When Ti4GaC2Bi (P-6m2) (uniaxially strained by +1.5% along [0001], zero transverse strain) is calculated with RPBE, the N(E) within ~0.2 eV of E_F is 0.503 states/eV per atom, the strain-induced change in total energy is 1.372 meV/atom and the tension-positive uniaxial stress is 2.791 GPa.

We ran r²SCAN on YHF (F-43m) (at 4 GPa) and found that its lowest zone-center optical phonon frequency (negative if imaginary) is 324.5 cm^-1.

When AlGaAg2S4 (I-4) (biaxially strained by +2.4% in the (001) plane) is calculated with GGA-PBEsol, the mean atomic volume is 21.0 A^3/atom.

When ordered Ge0.3Si0.7 (Imm2) (biaxially strained by -1.6% in the (001) plane) is calculated with Tersoff (force field), the strain-induced change in total energy is 4.969 meV/atom and the ⟨σ_∥⟩ (tension positive) is -2.418 GPa.

We ran GGA-PBEsol on MgZn3O4 (Pmm2) (-1% biaxial strain in the (001) plane) and found that its strain-induced change in total energy is 0.788 meV/atom and its ⟨σ_∥⟩ (tension positive) is -1.008 GPa.

When lithium indium oxide (LiInO2) (R-3m) is calculated with HSE06@PBE, the calculated E_g^dir is 3.761 eV.

We ran PET-OMat-S (machine-learned potential) on HfLi8O6 (R-3) and found that its mean atomic volume is 9.0 A^3/atom.

In the lab, CdS (P63mc) shows a band gap of 2.42 eV (wurtzite, at Γ). We ran GW (G₀W₀@PBE) on wurtzite cadmium(II) sulfide and found that its calculated bandgap is 2.20 eV.

We ran r²SCAN on AgSrSF (P4/nmm) and found that its calculated bandgap is 1.69 eV.

Experiment gives GeS (Pnma) a band gap of 1.65 eV. We ran PBE0@PBE on orthorhombic GeS (Pnma) and found that its calculated bandgap is 2.34 eV.

We ran MS2 on PtNi3Si4 (Pm) and found that its N(E) within ~0.2 eV of E_F is 0.281 states/eV per atom.

We ran GGA-PBE on ordered AgCl0.5Br0.5 (R-3m) and found that its mean atomic volume is 23.5 A^3/atom.